Simulation summary

We ran a collision-limit estimate on ωB97M-V//PBE0-D3(BJ) with Lindemann falloff on the gas-phase reaction Zn(C2H5)I → ZnI + C2H5 (remark: not checked against measurements) and found that its log₁₀ k_ub (s⁻¹), upper bound at T = 300 °C and p(N2) = 100 Pa is -7.2.
When the gas-phase reaction Al(C2H5)2Cp → Al(C2H5)Cp + C2H5 is calculated with a collision-limit estimate on PBE0-D3(BJ) with Lindemann falloff (remark: not checked against measurements), the log₁₀ k_ub (s⁻¹), upper bound at T = 300 °C and p(N2) = 100 Pa is -5.8.
When the gas-phase reaction SiBr3N(CH3)2 → SiBr2N(CH3)2 + Br is calculated with a collision-limit estimate on r2SCAN-D4//PBE0-D3(BJ) with Lindemann falloff (remark: not checked against measurements), the log₁₀ k_ub (s⁻¹), upper bound at T = 300 °C and p(N2) = 100 Pa is -15.7.
We ran a collision-limit estimate on ωB97M-V//PBE0-D3(BJ) with Lindemann falloff on the gas-phase reaction Zr(CH3O)(MeCp)2(CH3) → Zr(CH3O)(MeCp)2 + CH3 (remark: not checked against measurements) and found that its log₁₀ k_ub (s⁻¹), upper bound at T = 300 °C and p(N2) = 100 Pa is -3.7.
When the gas-phase reaction Al(N(CH3)2)Cl2 → Al(N(CH3)2)Cl + Cl is calculated with a collision-limit estimate on CCSD(T)//PBE0-D3(BJ) with Lindemann falloff (remark: not checked against measurements), the log₁₀ k_ub (s⁻¹), upper bound at T = 300 °C and p(N2) = 100 Pa is -27.6.
We ran a collision-limit estimate on CCSD(T)//PBE0-D3(BJ) with Lindemann falloff on the gas-phase reaction CH2F2 → CHF2 + H (remark: not checked against measurements) and found that its log₁₀ k_ub (s⁻¹), upper bound at T = 300 °C and p(N2) = 100 Pa is -24.9.
We ran a collision-limit estimate on CCSD(T)//PBE0-D3(BJ) with Lindemann falloff on the gas-phase reaction cyclo[C(CH2CH3)CH2CH2CHCHCH] → cyclo[C(CH2CH3)CH2CHCHCHCH] + H (remark: not checked against measurements) and found that its log₁₀ k_ub (s⁻¹), upper bound at T = 300 °C and p(N2) = 100 Pa is -12.4.
We ran a collision-limit estimate on ωB97M(2)//PBE0-D3(BJ) with Lindemann falloff on the gas-phase reaction cyclo[CH(SiH3)CHCHCHCH] → Cp + SiH3 (remark: not checked against measurements) and found that its log₁₀ k_ub (s⁻¹), upper bound at T = 300 °C and p(N2) = 100 Pa is -8.8.
When the gas-phase reaction RuOF2 → RuOF + F is calculated with a collision-limit estimate on r2SCAN-D4//PBE0-D3(BJ) with Lindemann falloff (remark: not checked against measurements; a ground state's spin is unsure), the log₁₀ k_ub (s⁻¹), upper bound at T = 300 °C and p(N2) = 100 Pa is -26.9.
When the gas-phase reaction CHCCHCCF2 → CHCCHCCF + F is calculated with a collision-limit estimate on CCSD(T)//PBE0-D3(BJ) with Lindemann falloff (remark: not checked against measurements), the log₁₀ k_ub (s⁻¹), upper bound at T = 300 °C and p(N2) = 100 Pa is -23.5.
We ran a collision-limit estimate on ωB97M(2)//PBE0-D3(BJ) with Lindemann falloff on the gas-phase reaction Ir(Me-amd)(CO)2 → Ir(Me-amd)(CO) + CO (Me-amd: N,N'-dimethylacetamidinate) (remark: not checked against measurements) and found that its log₁₀ k_ub (s⁻¹), upper bound at T = 300 °C and p(N2) = 100 Pa is -7.4.
When the gas-phase reaction HfCpCl3 → HfCpCl2 + Cl is calculated with a collision-limit estimate on PBE0-D3(BJ) with Lindemann falloff (remark: not checked against measurements), the log₁₀ k_ub (s⁻¹), upper bound at T = 300 °C and p(N2) = 100 Pa is -26.0.
We ran a collision-limit estimate on CCSD(T)//PBE0-D3(BJ) with Lindemann falloff on the gas-phase reaction CH2CHCHO → CH2CH + HCO (remark: not checked against measurements) and found that its log₁₀ k_ub (s⁻¹), upper bound at T = 300 °C and p(N2) = 100 Pa is -18.1.
We ran a collision-limit estimate on PBE0-D3(BJ) with Lindemann falloff on the gas-phase reaction Al(N(CH3)2)2I → Al(N(CH3)2)I + N(CH3)2 (remark: not checked against measurements) and found that its log₁₀ k_ub (s⁻¹), upper bound at T = 300 °C and p(N2) = 100 Pa is -12.0.
We ran a collision-limit estimate on ωB97M-V//PBE0-D3(BJ) with Lindemann falloff on the gas-phase reaction cyclo[C(CHCH2)CHCHCHCHCH] → cyclo[C(CCH2)CHCHCHCHCH] + H (remark: not checked against measurements) and found that its log₁₀ k_ub (s⁻¹), upper bound at T = 300 °C and p(N2) = 100 Pa is -21.9.
We ran a collision-limit estimate on CCSD(T)//PBE0-D3(BJ) with Lindemann falloff on the gas-phase reaction Al(CH3CH(CH2)CH3)2Br → Al(CH3CH(CH2)CH3)2 + Br (remark: not checked against measurements) and found that its log₁₀ k_ub (s⁻¹), upper bound at T = 300 °C and p(N2) = 100 Pa is -24.0.